DFT results

Q: What does harmonic transition-state theory on rev-vdW-DF2 give for SiH4* dissociation to SiH3* + H* on I/Mo(110) with 6.2 I atoms/nm² (1.12 nm² cell) (remark: this method missed its lab check on clean surfaces' barriers; an adsorbed state may be short-lived; the saddle is mainly another motion than the bond's breaking)?
A: The log₁₀(k_−1/s⁻¹), reverse step, per site with θ = 1 for each reacting adsorbate, T = 300 °C is 2.1.

Task: estimate the r2SCAN meta-GGA result for an O atom (bonded to 1 In, 1 Ga and 1 Zn at 1.82 to 2.12 Å) in amorphous 1:4:1 indium-gallium-zinc oxide (defect-free, quenched sample 8) (remark: such values missed their lab check; a learned potential made the glass).
Answer: NQCC C_Q for ¹⁷O 5.22 MHz and quadrupole asymmetry parameter η 0.41

Task: estimate the HSE06 ΔSCF on r2SCAN+rVV10 geometries result for a C atom (in C8H21N2Si; bonded to 3 H and C; one of 4 alike) of reacted SiH2(NEt2)2 (split into C8H21N2Si (on N and Si) and H (on Si)) on bare β-Si3N4(0001) (coverage 0.67 per nm²) (remark: its lab check passed, but had no case like this; the surface is metastable, as it has a lower form; other products may be lower).
Answer: C 1s BE (vs. E_vac of the adsorbate-free surface, one-point calibration to experiment) 290.85 eV

Task: estimate the r2SCAN molecular dynamics result for the O recoil in disilicon dinitride oxide (sinoite structure, axes c < b < a, bonded to 2 Si, 200-atom cell at 0 K, kicked about 3° off the line of one of its bonds, towards that neighbour, 3° from pointing at a bonded neighbour, 84° from the c axis, on a line that passes 0.1 Å from the Si atom 1.6 Å ahead, one trajectory after a recoil of 51.4 eV) (remark: the pseudopotentials are a few % off in the closest collision).
Answer: time at which the potential energy reaches its maximum 87.6 fs, PKA displacement magnitude Δr at maximum E_pot 3.38 angstrom, closest approach between any two nitrogen atoms in the cell 2.44 angstrom, N–O distance of closest approach in the simulation cell 1.93 angstrom, N–Si distance of closest approach in the simulation cell 1.47 angstrom and closest approach between any two oxygen atoms in the cell 2.24 angstrom

Task: estimate the r2SCAN meta-GGA result for an In atom (bonded to 6 O at 2.06 to 2.33 Å) in amorphous form of In2O3 (defect-free, quenched sample 5) (remark: such values missed their lab check, which had only other elements; a learned potential made the glass).
Answer: ¹¹⁵In NQCC (C_Q) -184 MHz and quadrupole asymmetry parameter η 0.11

Q: What does DD-PBE0 give for H interstitial in amorphous SnO2 (mean over samples, Fermi level at the conduction band minimum, against ½H2) (remark: a learned potential made the glass; the activation energy is too high, to judge by measurements on In-Ga-Zn oxides)?
A: The E_form,min + E_mig (long-range), charge +1 is -0.21 eV.

Q: What does HSE06 hybrid DFT give for the •As(Ga2As) dangling bond near the Al2O3/GaAs(001) interface with As termination (1.6 Å into the GaAs from interface 2, the lower As-terminated (001) face of GaAs against Al2O3, total charge 0, reaction: As-H → H in one of that atom's back bonds) (remark: one path at one site in one model; the bonds that change differ from those named; the reactants have a lower arrangement; not checked against measurements)?
A: The E_a,fwd is 0.60 eV and the reaction energy (negative = exothermic) is -0.62 eV.

Q: What does rev-vdW-DF2 give for S in place of one Ti atom 4.2 Å below the TiN(100) surface (remark: this method missed its lab check on pure metals)?
A: The E_sub (S from H2S(g) − H2(g), Ti to Ti(s)) is 7.61 eV.

Q: What does r2SCAN-D4/SMD//B3LYP-D4 give for the aqueous cleavage of the Si-O bond of SiF3-OZr(OH)3 (a cluster model of a silicate of Zr) by HF with H3O⁺ (3 further explicit waters, etchant at 1 mol/L, its parts already together, associative path) (remark: this method missed its lab check; the metal has fewer neighbors than in many solids, so may react far more easily than its film; the metal may hold too few waters; forms with a further bridge, which can be much lower, were left out)?
A: The effective activation Gibbs energy at 25 °C (maximum rise above the lowest preceding minimum, reactants included) is 40.7 kJ mol⁻¹ and the log₁₀(k_TST/s⁻¹) per bond (25 °C, [preassociated etchant] = 1 M) is 5.7.

Q: What does LAK on r2SCAN geometries give for a Ga atom (neighbours O at 1.86, 1.88, 1.88 and 1.92 Å; nearest metal Zn at 2.80 Å; 4.9 Å from the defect) at an O vacancy holding one H (charge 0; as H on metal; the missing O was bonded to 3 Ga; nearest metals Ga at 1.7 Å, Ga at 1.9 Å, Ga at 2.3 Å, Zn at 3.4 Å and Zn at 3.7 Å) in amorphous Ga-Zn oxide (Ga:Zn = 1:2) (remark: a learned potential made the glass; it may ionize in a larger cell; this form is never the stable one in HSE06)?
A: The s-orbital spin population in the atom's PAW sphere is 0.009 electrons, the atomic p spin population (PAW sphere) is 0.005 electrons and the d-projected spin population within the atomic PAW sphere is 0.001 electrons.

Task: estimate the DFT-LDA result for layered hexagonal (held flat) Al0.67Sc0.33N with Zn on 4.17% of the cation sites and Si on 4.17% of the cation sites (stress-free, one quasi-random Al28Sc16Si2Zn2N48 cell) (remark: not checked against measurements).
Answer: energy difference from the wurtzite phase, E − E_wurtzite 40.7 meV per formula unit

Task: estimate the harmonic transition-state theory on optB88-vdW//rev-vdW-DF2 result for the surface reaction Si3H8* → SiH3SiHSiH3* + H* over CoSi(100) (Co/Si termination) at an iPr-amd coverage of 1.3 per nm² (1.56 nm² cell, iPr-amd: N,N'-diisopropylacetamidinate) (remark: the same calculation in rev-vdW-DF2 missed its lab check on clean surfaces' barriers; an adsorbate has partly split; an adsorbed state may be short-lived; it may split as it lands).
Answer: log10(k_1/s⁻¹), forward step, T = 200 °C 10.9, log10(k_1/s⁻¹), forward step, T = 300 °C 11.3 and log10(k_1/s⁻¹), forward step, T = 400 °C 11.6